Calculated properties

HSE06+D3(BJ) gives ZrSeS$_4$ in P2/m, No. 10 (remark: without LO-TO splitting) a highest Γ-point phonon frequency of 357 1/cm. DD-r2SCANH predicts that HfAg$_2$Br$_4$Cl$_2$ in C2/m, No. 12 has a calculated band gap of 4.7 eV.